DFT results

Within r²SCAN, an O atom (bonded to 1 In and 2 Ga; 2.72 Å from the defect) at an O vacancy holding one H (charge -1; as H on metal; the missing O was bonded to 2 Ga and 1 Zn; nearest metals Zn at 1.7 Å, Ga at 1.7 Å, Ga at 2.9 Å, Ga at 3.5 Å and In at 3.8 Å) in InGaZnO4 (amorphous, low density, 4.75 g/cm³) (remark: not checked against measurements; a learned potential made the glass; metals trap two of the electrons, and in HSE06 such forms are almost never as stable as charge +1; without the cell's charged background, about 0.2 eV higher per unit of positive charge; with the core hole its sign may differ) is found to have an initial-state oxygen 1s core-electron binding energy minus its mean value in the film without defects of -0.55 eV and an initial-state ΔBE(O 1s) vs. the same atom without the defect of -0.01 eV.
The reaction O-[C4H12NSi]* + AlMe3 → O-AlMe2* + [C4H12NSi]Me (AlMe3 = trimethylaluminium) at a full inhibitor layer of bis(dimethylamino)dimethylsilane (bound by SiMe2(NMe2)2 + H* → SiC4H12N* + C2H7N; 2.1 per nm²) on amorphous SiO2 with 4.1 OH per nm² (1.45 nm² cell, gas at 10 Pa) was studied in transition-state theory on rev-vdW-DF2//r2SCAN+rVV10 (remark: not checked against measurements; one patch of a glass that a learned potential made; other bonds change too; the slab has a lower form; with estimated vibrations), where its lg(r_net / s⁻¹) per site, competing pathways excluded, T = 150 °C equals -11.0, its lg(r_net / s⁻¹) per site, competing pathways excluded, T = 250 °C equals -9.2 and its lg(r_net / s⁻¹) per site, competing pathways excluded, T = 350 °C equals -8.0.